Simulation summary

## Pca2₁ HfO2 with 6.25% La on cation sites, compensated by vacancies on 1.56% of O sites, 0% biaxial strain relative to the polar phase's (111) plane, lowest-energy orientation for this phase, one Hf30La2O63 SQS cell
HSE06 on r²SCAN+rVV10 geometries results
remark: not checked against measurements
HOMO energy relative to the polar Pca2_1 film, anion-aligned: 0.00 eV
CBO with respect to the polar Pca21 film, aligned at the anions: 0.00 eV